Relaxed structures from a DFT study of Ga on Si's site near the interface of Si3N4 on the polar faces of Al0.25Ga0.75N

They can include metastable forms and reference structures, such as a clean host or a free molecule. Learned potentials proposed many of the starting structures, and made any amorphous part.

A periodic cell (Al40Ga111H42N292Si99, charge -1), relaxed in HSE06:
584
Lattice="11.0371 11.4701 0 -11.9201 11.4701 0 -0.3003 -0.2072 23.7841" pbc="T T T"
H -4.243 10.306 0.016
H 7.26 10.275 0.018
N 9.721 12.634 0.504
N -1.745 12.66 0.47
N -0.419 18.088 0.538
N -2.358 4.354 0.722
N 4.271 11.025 0.739
N -2.759 15.872 0.671
N -7.188 11.075 0.758
N -4.954 13.448 0.806
N 6.509 13.415 0.826
N 3.355 14.141 0.844
N -8.126 14.192 0.806
N 0.292 14.972 0.83
N -5.855 16.491 0.773
N 5.603 16.473 0.815
N 1.656 20.354 0.847
N -1.384 21.133 0.835
N 0.693 3.422 0.9
N -0.146 6.587 0.908
N -6.281 8.03 0.925
N 5.207 8.011 0.922
N 2.057 8.848 0.893
N -0.974 9.643 0.883
N -3.64 18.827 0.919
N -3.235 7.354 0.975
N -4.041 10.407 1.002
N 7.436 10.388 1.005
N 1.157 11.847 0.975
N -10.307 11.863 0.954
N 2.631 17.255 0.985
N 3.04 5.793 1.07
Ga -3.196 13.956 1.233
Al 9.216 10.946 1.324
Al -2.26 10.956 1.321
Ga 8.266 13.927 1.255
Ga -1.803 19.312 1.334
Al 0.364 1.627 1.39
Al 0.788 10.149 1.441
Ga -5.405 11.738 1.422
Ga 6.055 11.706 1.418
Ga 2.892 12.318 1.427
Ga -8.582 12.364 1.41
Al -0.059 13.128 1.354
Ga -6.273 14.65 1.391
Ga 5.211 14.631 1.412
Ga -0.979 16.326 1.391
Ga -4.105 17.028 1.445
Ga 1.326 18.507 1.382
Al 0.373 21.641 1.424
Ga 2.504 4.06 1.468
Ga -0.591 4.766 1.502
Ga -3.68 5.539 1.476
Al 4.72 6.247 1.482
Ga 1.702 7.019 1.47
Ga -1.446 7.867 1.512
Ga 6.951 8.605 1.548
Ga -7.608 9.332 1.488
Ga 3.841 9.289 1.481
Ga 2.118 15.537 1.461
Al 4.293 17.723 1.475
Ga -4.542 8.622 1.552
N -2.282 10.931 3.246
N 9.196 10.911 3.244
N -3.149 13.979 3.248
N 0.33 1.71 3.31
N -0.107 13.215 3.273
N 8.317 13.955 3.277
N -0.973 16.304 3.305
N -1.84 19.294 3.295
N 0.397 21.526 3.333
N 2.539 4.022 3.427
N -0.555 4.789 3.407
N -3.683 5.526 3.406
N 4.808 6.312 3.396
N -1.44 7.843 3.431
N -7.607 9.314 3.418
N 3.864 9.298 3.418
N 0.823 10.058 3.357
N 6.054 11.645 3.372
N -5.415 11.667 3.372
N -8.448 12.412 3.37
N 3.029 12.399 3.38
N -6.285 14.78 3.354
N 5.192 14.769 3.374
N 2.113 15.505 3.41
N -4.112 17.003 3.367
N 4.359 17.787 3.394
N 1.27 18.569 3.379
N 1.692 7.091 3.454
N -4.567 8.606 3.465
N 6.922 8.592 3.456
Al 3.013 5.801 3.922
Ga -10.248 11.893 3.922
Ga 1.22 11.9 3.912
Ga -1.847 12.705 3.939
Ga -4.943 13.475 3.919
Ga 6.526 13.455 3.931
Ga -2.733 15.746 3.947
Al 2.577 17.282 3.922
Ga -1.396 21.102 3.932
Ga 0.778 3.476 4.003
Ga -2.321 4.251 3.997
Ga -0.079 6.574 4.036
Ga -3.21 7.323 4.031
Al -6.295 8.07 4.022
Al 5.188 8.063 4.018
Al 2.108 8.838 4.018
Ga -0.966 9.652 3.977
Ga -4.053 10.424 3.975
Ga 7.426 10.414 3.971
Ga -7.156 11.135 4.029
Ga 4.317 11.116 4.034
Ga 9.625 12.685 3.959
Ga -8.042 14.208 3.989
Ga 3.437 14.199 3.99
Ga 0.342 14.977 3.964
Al -5.85 16.511 3.977
Al 5.616 16.505 3.99
Ga -0.495 18.065 3.992
Ga -3.611 18.798 3.978
Al 1.677 20.311 3.999
N -2.256 4.281 5.942
N 2.988 5.823 5.859
N -6.307 8.119 5.903
N 5.177 8.119 5.898
N 2.149 8.846 5.917
N -0.963 9.651 5.919
N -4.074 10.445 5.928
N 7.407 10.443 5.925
N -10.235 11.913 5.898
N 1.237 11.925 5.891
N -1.839 12.692 5.893
N 9.638 12.681 5.912
N -4.944 13.42 5.896
N 6.526 13.412 5.909
N -8.035 14.204 5.934
N 3.436 14.207 5.934
N 0.318 15.007 5.919
N -2.68 15.764 5.898
N -5.822 16.501 5.861
N 5.642 16.498 5.876
N 2.541 17.301 5.852
N -0.487 18.02 5.943
N -3.598 18.821 5.914
N 1.709 20.311 5.901
N -1.398 21.11 5.885
N 0.762 3.52 5.955
N -0.056 6.541 5.984
N -3.18 7.346 5.958
N -7.123 11.119 5.984
N 4.353 11.117 5.988
Ga 2.559 4.035 6.527
Al -0.515 4.78 6.542
Ga -3.632 5.54 6.523
Ga 4.76 6.307 6.51
Al 1.708 7.078 6.487
Ga -1.391 7.864 6.545
Ga -4.528 8.639 6.522
Ga 6.961 8.634 6.504
Al -7.599 9.357 6.526
Al 3.882 9.355 6.526
Ga 9.196 10.902 6.549
Al -5.387 11.676 6.529
Al 6.091 11.671 6.534
Ga 8.3 13.948 6.528
Ga -3.172 13.964 6.507
Ga -6.262 14.718 6.528
Ga 5.209 14.714 6.539
Ga 2.113 15.511 6.521
Al -0.949 16.264 6.521
Ga -4.058 17.02 6.496
Ga 4.314 17.779 6.522
Al 1.268 18.553 6.49
Ga -1.82 19.334 6.533
Ga 0.372 1.715 6.569
Ga -10.659 10.133 6.55
Ga 0.817 10.143 6.553
Ga -2.289 10.917 6.551
Ga -8.478 12.421 6.564
Ga 2.996 12.423 6.561
Ga -0.072 13.201 6.55
N -0.493 4.777 8.435
N 1.724 7.088 8.378
N 6.944 8.625 8.448
N -7.562 9.323 8.417
N 3.923 9.327 8.414
N -5.389 11.683 8.434
N 6.092 11.685 8.44
N -3.169 13.973 8.448
N -0.934 16.259 8.417
N -4.098 17.023 8.433
N 1.28 18.56 8.38
N 0.414 1.687 8.538
N -2.728 2.492 8.467
N 2.612 3.999 8.488
N -3.662 5.543 8.454
N -6.658 6.31 8.483
N 4.826 6.311 8.47
N -1.386 7.906 8.485
N -4.543 8.624 8.463
N -10.636 10.182 8.523
N 0.839 10.191 8.519
N -2.28 10.918 8.497
N 9.207 10.908 8.5
N -8.499 12.461 8.525
N 2.976 12.469 8.522
N -0.034 13.172 8.519
N 5.183 14.75 8.499
N -6.289 14.751 8.486
N 2.163 15.474 8.483
N -1.819 19.377 8.474
Ga -2.287 4.302 9.038
Ga -0.044 6.597 9.014
Ga -3.177 7.35 9.024
Al -6.262 8.084 9.037
Al 5.223 8.084 9.021
Ga -2.726 15.78 9.024
Al -5.818 16.5 9.048
Ga -0.484 18.071 9.023
Ga -3.61 18.829 9.013
Ga -1.395 1.23 9.115
Ga 0.844 3.505 9.131
Al -5.379 5.028 9.065
Ga 3.023 5.811 9.079
Ga -9.327 8.85 9.111
Ga 2.15 8.855 9.088
Ga -4.059 10.405 9.088
Ga 7.424 10.407 9.086
Ga -7.171 11.127 9.066
Ga 4.307 11.135 9.059
Ga -1.839 12.708 9.103
Ga -4.942 13.466 9.085
Ga 6.536 13.469 9.1
Al -8.019 14.218 9.093
Al 3.45 14.225 9.104
Ga 0.396 14.985 9.127
Ga 2.575 17.281 9.093
Ga -0.93 9.693 9.178
Al -10.202 11.914 9.168
Al 1.268 11.927 9.153
Ga -1.363 21.16 9.191
N -0.012 6.645 10.934
N -3.138 7.37 10.931
N -6.262 8.083 10.922
N 5.221 8.086 10.908
N -2.724 15.79 10.947
N -5.792 16.474 10.944
N -0.456 18.117 10.946
N -3.574 18.858 10.921
N -2.275 4.315 10.957
N -5.344 5.003 10.959
N 2.977 5.848 11.025
N 2.185 8.817 11.047
N -4.042 10.406 11.047
N -7.204 11.042 11.006
N 4.273 11.059 10.999
N -1.854 12.773 11.043
N -7.998 14.223 10.986
N 3.462 14.24 11.004
N 2.526 17.315 11.039
N -1.403 1.302 11.055
N 0.838 3.493 11.129
N -9.293 8.803 11.077
N 7.438 10.421 11.05
N -10.22 11.916 11.089
N 1.239 11.937 11.064
N -4.874 13.451 11.053
N 6.606 13.465 11.07
N 0.378 14.975 11.124
N -0.926 9.76 11.188
N -1.355 21.229 11.209
Ga -0.497 4.865 11.513
Ga -0.951 16.342 11.522
Al 0.366 1.704 11.641
Al -2.677 2.589 11.595
Ga -3.605 5.611 11.609
Ga -6.692 6.274 11.565
Ga 4.788 6.278 11.56
Al 1.678 7.084 11.637
Ga -1.381 7.903 11.58
Ga -4.489 8.591 11.57
Ga 6.989 8.606 11.556
Al -7.544 9.262 11.606
Al 3.934 9.276 11.564
Ga -5.443 11.636 11.585
Ga 6.03 11.654 11.584
Al -0.09 13.187 11.633
Al -3.131 14.056 11.57
Ga -6.241 14.697 11.621
Ga 5.228 14.706 11.631
Ga -4.058 17.097 11.573
Ga -1.817 19.375 11.598
Ga 2.636 4.055 11.75
Ga -2.344 11.033 11.748
Ga -8.432 12.433 11.701
Ga 3.025 12.439 11.701
Al 1.231 18.543 11.678
Ga 0.936 10.132 11.812
Ga 9.145 11.036 11.757
Ga 2.164 15.533 11.783
Ga -10.524 10.115 11.867
H 0.254 1.475 13.214
H -0.22 12.99 13.211
H -8.183 12.597 13.279
H 3.214 12.582 13.273
N -2.485 2.973 13.398
N -0.642 5.219 13.427
N 6.988 8.303 13.449
N -5.785 11.503 13.416
N 5.693 11.557 13.42
N -2.979 14.436 13.376
N -1.129 16.688 13.444
N -3.368 5.757 13.528
N -6.456 6.112 13.459
N 5.033 6.132 13.466
N 1.408 7.211 13.499
N -1.482 7.83 13.468
N -4.479 8.27 13.455
N 4.071 8.735 13.514
N -3.845 17.257 13.486
N -1.927 19.298 13.49
N 3.057 4.253 13.603
N -7.401 8.688 13.555
N 0.953 18.63 13.551
N 1.553 9.906 13.733
N -6.284 14.619 13.726
N 5.146 14.641 13.743
N 2.505 15.779 13.656
N -9.872 9.828 13.804
N -2.878 11.494 13.788
N 8.633 11.505 13.796
H 0.033 4.561 13.853
H -7.206 9.621 13.95
H 4.288 9.67 13.895
H -5.303 14.848 13.915
H 6.112 14.927 13.938
H -0.467 16.024 13.874
Si -2.769 16.057 13.921
Si -2.261 4.582 13.969
Si -3.061 7.407 14.013
Si 5.497 7.65 14.03
Si -3.521 18.896 13.999
Si -0.195 6.865 14.06
Si -5.97 7.617 14.051
Si -0.657 18.324 14.113
H 0.512 2.656 14.219
Si 2.372 8.433 14.233
Si -7.291 16.128 14.216
Si 4.102 16.145 14.229
H -2.129 11.015 14.348
H 9.364 11 14.35
H 0.007 14.16 14.308
Si 1.964 19.811 14.316
Si -6.262 12.828 14.448
Si -4.489 11.193 14.484
Si 7.01 11.247 14.459
Si 5.239 12.887 14.461
Si -3.062 13.21 14.553
Si 8.476 13.232 14.585
N 0.634 3.397 14.916
Si 2.253 3.895 15.04
Si 0.86 10.707 15.005
N 0.102 14.912 14.998
Si -10.534 10.597 15.106
N 6.886 12.899 15.149
Si 1.724 15.42 15.124
N -4.626 12.862 15.156
N 1.069 12.368 15.321
N -10.322 12.267 15.37
N -0.83 10.714 15.477
N -1.199 22.128 15.513
N -2.123 4.335 15.634
N -2.724 15.821 15.589
N -2.975 7.836 15.718
N -7.194 11.939 15.745
N 4.26 12.039 15.743
N -8.484 14.216 15.681
N 2.923 14.271 15.704
N -3.456 19.338 15.704
N -1.278 1.855 15.752
N -0.341 6.786 15.791
N -5.761 7.66 15.758
N 5.693 7.697 15.759
N -4.844 10.174 15.781
N 6.645 10.237 15.756
N -1.821 13.349 15.764
N 2.804 8.221 15.921
N -0.839 18.273 15.864
Si -0.721 3.46 16.035
N 2.091 5.34 16.049
N -8.635 8.045 16.002
Si -1.311 14.968 16.02
N -7.129 16.313 15.98
N 4.244 16.35 15.957
Si -0.026 0.805 16.127
Si -0.539 12.325 16.129
Si -8.813 12.639 16.109
Si 2.579 12.709 16.107
H -2.887 16.615 16.191
H -2.338 5.057 16.309
Si -4.401 8.577 16.297
Si 7.06 8.649 16.272
N 1.489 16.757 16.257
N 1.27 10.159 16.616
Si -1.624 7.523 16.739
Si 4.341 8.056 16.655
N -10.17 9.996 16.737
Si 5.359 10.99 16.731
Si -2.118 19.074 16.75
Si 0.635 5.768 16.835
Si -7.074 7.933 16.756
Si -6.162 10.861 16.771
H -5.489 13.537 16.921
Si -7.363 14.811 16.856
Si 4.08 14.861 16.854
Si 3.477 5.388 17.002
H 6.019 13.658 16.973
Si 0.035 17.243 17.01
Si -0.375 10.215 17.085
Si 2.978 16.901 17.07
Si -0.779 21.673 17.139
Si 2.579 9.441 17.258
N 4.309 9.704 17.255
N -0.027 4.21 17.382
N -7.208 9.586 17.375
Si -8.94 9.157 17.453
N -0.865 15.701 17.471
N -6.209 13.829 17.588
N 5.242 13.894 17.592
H -4.521 6.151 17.708
N -1.098 8.881 17.742
H -5.119 17.554 17.717
N -0.082 0.318 17.839
N -0.594 11.786 17.831
N -9.159 12.764 17.767
N 2.141 12.855 17.759
N -1.616 20.405 17.782
N -1.951 6.353 17.93
N 3.821 6.835 17.931
N -2.528 17.918 17.939
N 3.457 4.018 18.034
N -4.373 8.777 18
N 7.16 8.868 17.974
N -5.025 11.592 18.033
N 6.447 11.683 18.009
N 3.601 18.198 17.971
H -9.78 12.057 18.138
N 3.023 15.503 18.063
N 0.81 6.736 18.249
H 1.573 12.121 18.152
H -3.105 13.59 18.428
N 0.146 18.241 18.437
Si -3.437 5.901 18.695
Si -4.067 10.344 18.731
Si 7.439 10.473 18.698
Si -9.295 14.165 18.745
Si -3.985 17.467 18.66
Si 2.201 14.223 18.792
N -1.493 2.403 18.938
Si 2.272 7.292 18.897
N 2.245 9.016 18.922
Si -1.847 15.354 18.92
H -2.424 2.843 18.963
Si -0.262 3.64 19.025
Si -5.969 12.737 18.999
Si 5.495 12.825 19.012
N -2.26 13.662 18.989
Si -1.053 0.785 19.245
Si -0.727 6.436 19.161
N -9.348 8.843 19.189
N -3.569 15.899 19.205
Si -1.362 18.009 19.226
N -3.271 4.373 19.272
N -2.443 10.609 19.335
N 9.035 10.76 19.316
Si -1.541 12.122 19.278
N 1.099 2.697 19.517
Si 6.64 8.236 19.526
Si -1.281 9.213 19.462
Si -1.783 20.818 19.483
Si -4.926 8.108 19.564
Si 3.818 17.768 19.7
Si 4.459 6.412 19.83
N -6.92 11.466 19.815
N 4.565 11.466 19.769
N 0.809 14.504 19.811
Si 1.146 18.747 19.789
N -1.001 16.472 19.933
N -0.269 5.052 19.979
N 5.036 8.037 20.021
N 3.294 13.799 20.014
N -6.466 16.432 20.024
N -3.877 6.907 20.092
N -6.546 7.934 20.123
N 6.719 9.86 20.14
N -8.258 13.865 20.061
N 4.883 16.413 20.113
N 2.091 17.343 20.126
N -4.394 18.372 20.089
N 2.804 6.336 20.216
N -1.401 7.676 20.163
N -4.823 9.759 20.163
N -5.594 13.991 20.205
N -2.017 19.286 20.161
Si -4.458 4.106 20.338
Si 1.784 10.04 20.308
N 1.707 11.779 20.318
N 5.871 13.981 20.279
Si -4.814 15.516 20.303
N 0.069 9.826 20.363
Si -9.724 10.059 20.439
N -9.753 11.765 20.394
N -0.437 21.361 20.448
Si 0.672 16.136 20.468
Si 4.851 9.828 20.592
Si 3.329 12.216 20.63
Si -8.147 12.258 20.649
Si -7.082 14.895 20.589
Si -6.654 9.743 20.657
Si 4.383 14.859 20.653
Si 1.107 1.577 20.868
H -0.287 10.6 20.931
Si 0.692 13.049 20.889
N -0.489 0.898 21.045
N -0.919 12.373 20.992
H -0.795 22.187 20.952
Ga 1.23 5.768 21.104
Si -2.689 7.367 21.304
Si -3.207 18.874 21.322
N 3.195 9.882 21.407
N 0.242 18.839 21.411
H -0.298 19.704 21.366
N -8.291 9.874 21.523
H 0.199 8.174 21.644
Si -4.16 10.093 21.748
Si 7.286 10.136 21.766
N -3.537 11.766 21.98
N 7.927 11.774 22.026
N -4.577 15.786 22.036
N -4.219 4.308 22.102
N 0.589 7.37 22.114
N -3.158 8.787 22.122
N 8.205 8.769 22.169
N 5.55 10.171 22.219
N 0.32 16.291 22.185
N -2.382 17.508 22.21
N 1.647 2.395 22.31
N -5.905 10.172 22.255
H -4.35 12.303 22.291
H 7.116 12.325 22.322
N -7.848 12.439 22.331
N 3.599 12.383 22.32
N 4.008 15.102 22.317
N -7.429 15.166 22.255
Si -1.666 1.25 22.386
N -1.419 3.016 22.409
N -2.048 6.027 22.359
H 5.503 6.15 22.406
Si -2.102 12.714 22.36
N 1.204 13.743 22.389
N -1.818 14.497 22.37
H -6.104 6.131 22.474
Si -0.614 17.706 22.497
Si -2.596 4.375 22.719
N 0.639 4.944 22.666
Si -2.963 15.874 22.685
Si -7.403 10.847 22.788
Si 4.043 10.799 22.765
Si -6.155 16.217 22.809
Si 5.264 16.208 22.841
Si 0.312 3.36 22.934
Si -0.394 6.274 22.937
Si 2.952 13.85 22.904
Si -8.537 13.916 22.858
Si -0.083 14.805 22.888
H -1.344 9.344 23.647
H 1.425 20.135 23.611
H -1.733 20.918 23.596
H -3.503 7.252 23.743
H 4.936 7.841 23.687
H -6.547 7.856 23.69
H 1.726 8.515 23.657
H -3.993 18.778 23.694
